Calculations on the Σ3 (112)[1-10] symmetric tilt grain boundary in bcc Mo (0 K tensile test normal to the GB at fixed cross section, bicrystal model with 20 sites, 2.7 Å smallest width and 13 Å GB spacing, plane waves up to 450 eV, elongation relative to the clean bicrystal, tension positive) with RPBE yield a σn at ε = 18% of 34.8 GPa and a σn at ε = 21% of 36.7 GPa.